formula	system	method	remark	result
an N dangling bond (backed by three Ga) near the interface of SiO2 on the polar faces of GaN	0.9 Å into the GaN from interface 2, the N face, (000-1), of GaN against SiO2, total charge 0, reaction: N• + H2 → N-H + H	LC-ωPBE + transition-state theory with a kT/h prefactor	one path at one site in one model; a higher saddle may be missing; not checked against measurements	log10 of the ZPE-corrected forward rate constant in s⁻¹ at 125 °C -2.0; log10 of the ZPE-corrected forward rate constant in s⁻¹ at 400 °C 4.3; log10 of the reverse-reaction rate per second with zero-point vibrational energy correction, 125 °C -8.9; log10 of the reverse-reaction rate per second with zero-point vibrational energy correction, 400 °C 0.3
near-interface oxygen vacancy in a-HfO2/a-InGaZnO4	0.7 Å into the amorphous HfO2 from interface 2, total charge +1, reaction: H in the O vacancy → the vacancy + H on a nearby anion	r2SCAN + transition-state theory with a kT/h prefactor	one path at one site in one model; not checked against measurements	log10 of the ZPE-corrected forward rate constant in s⁻¹ at 125 °C -10.8; log10 of the ZPE-corrected forward rate constant in s⁻¹ at 400 °C -0.9; log10 of the reverse-reaction rate per second with zero-point vibrational energy correction, 125 °C 9.5; log10 of the reverse-reaction rate per second with zero-point vibrational energy correction, 400 °C 11.1
an O vacancy near the interface of amorphous HfO2 on amorphous In2O3	2.6 Å into the amorphous In2O3 from interface 2, total charge +1, reaction: H in the O vacancy → the vacancy + H on a nearby anion	r2SCAN + transition-state theory with a kT/h prefactor	one path at one site in one model; may include a change elsewhere in the stack; not checked against measurements	log10 of the ZPE-corrected forward rate constant in s⁻¹ at 125 °C -1.5; log10 of the ZPE-corrected forward rate constant in s⁻¹ at 400 °C 4.6
an O vacancy near the interface of SiO2 on the polar faces of 4H-SiC	0.9 Å into the amorphous SiO2 from interface 1, the Si face, (0001), of 4H-SiC against SiO2, total charge +1, reaction: Si-H-Si → Si-Si + H on a nearby anion	r2SCAN + transition-state theory with a kT/h prefactor	one path at one site in one model; not checked against measurements	log10 of the ZPE-corrected forward rate constant in s⁻¹ at 125 °C -16.7; log10 of the ZPE-corrected forward rate constant in s⁻¹ at 400 °C -4.3